Simulation summary

[r²SCAN] Ti2AlN [P6_3/mmc], boron diffusing interstitially, at the highest saddle for diffusion in three dimensions, B next to 2 N: vibrational quantum of B for the lower of two modes orthogonal to the reaction coordinate (rigid host) = 105 meV, vibrational quantum of B for the higher of two modes orthogonal to the reaction coordinate (rigid host) = 134 meV